Calculations on GaTi<sub>2</sub>N MAX phase (+1.6% [1-100] uniaxial strain) with HSE06 yield an electronic DOS in a window of about ±0.2 eV centered on the Fermi energy of 0.327 states/eV per atom, a strain energy of 2.658 meV/atom and a uniaxial stress (tension positive) of 4.177 GPa.

With r2SCAN0, we obtain for anticotunnite Li<sub>2</sub>O (+1.5% [001] uniaxial strain) a calculated minimum vertical band gap of 8.772 eV.

With TASK, we obtain for CrFrSe<sub>2</sub> (R-3m) a net magnetization of 0.8 μ_B/atom.

Calculations on TaCrV<sub>8</sub> (C2/m) with MACE-MPA-0 (machine-learned potential) yield a lowest q = 0 optical phonon frequency ν<sub>opt</sub> (minus sign if imaginary) of 107.5 cm^-1.